Task: estimate the r2SCAN+rVV10 result for C₁₂H₈Br₂N₄Ni in Fdd2.
Answer: conduction-band effective mass 3.40 m_e

Q: What does DFT-r2SCAN give for CoCu in P-3m1?
A: The highest spin moment in any atom-centred sphere is 1.94 μ_B.

Task: estimate the DFT-r2SCAN result for CaScZn₁₀ in Pmmm.
Answer: per-atom electron population of the occupied Sc(3d) states 2.3, occupied Sc 3d band centre relative to EF -1.56 eV, per-atom electron population of the occupied Zn(3d) states 10 and occupied Zn 3d band centre relative to EF -7.76 eV

Q: What does r2SCAN+U give for CeF₈Na₂Y in I4̄m2?
A: The ⟨q_Bader⟩(Na) is 0.91 e, the ⟨q_Bader⟩(Ce) is 2.35 e, the ⟨q_Bader⟩(Y) is 2.41 e and the ⟨q_Bader⟩(F) is -0.82 e.

Q: What does DFT-r2SCAN give for Rh₅RuTi₆ in Immm?
A: The first-neighbor distance r(Ti–Rh) is 2.59 Å and the first-neighbor distance r(Ti–Ru) is 2.66 Å.

Task: estimate the r2SCAN+rVV10 result for As₃Ca₃La in P2₁3.
Answer: B/G 1.63, longitudinal sound velocity 4.68 km s⁻¹, shear sound velocity 2.72 km s⁻¹, mean acoustic wave velocity 3.02 km s⁻¹, Debye temp. 303 K and κph,min 0.64 W m⁻¹ K⁻¹

Task: estimate the DFT-r2SCAN result for RhPt9Cu2 in P4/mmm.
Answer: magnetic moment per atom 0.00 Bohr magnetons per atom

Task: estimate the DFT-r2SCAN result for Ba₃Cu₆LaO₁₄Y₂ in Fmm2.
Answer: Ba 5d projected DOS at the Fermi level (states/eV per Ba atom) 0.008, La 5d projected DOS at the Fermi level (states/eV per La atom) 0.013, La 4f projected DOS at the Fermi level (states/eV per La atom) 0.004, Y 4d projected DOS at the Fermi level (states/eV per Y atom) 0.002, Cu 3d projected DOS at the Fermi level (states/eV per Cu atom) 0.11 and O 2p projected DOS at the Fermi level (states/eV per O atom) 0.051